BaNiRh3O8 (R-3m) / r2SCAN+U / density 5.31 g/cm³ / energy above competing phases 70 meV/atom / states at Fermi level 0.29 per eV per atom